Calculated properties

We ran PBEsol+DMFT on manganese disulfide (MnS₂) (P6₃mc) and found that its largest paramagnetic-state d-shell local moment at long times is 2.820 μB and its largest unscreened (instantaneous) d-shell local moment is 3.111 μB.
We ran GAM on PtCu5Co4 (P3m1) and found that its electronic density of states near the Fermi level (within about 0.2 eV) is 0.791 states/eV per atom, its spin polarization ratio near the Fermi energy is -61.40 % and its largest atomic spin magnetic moment is 1.787 μB.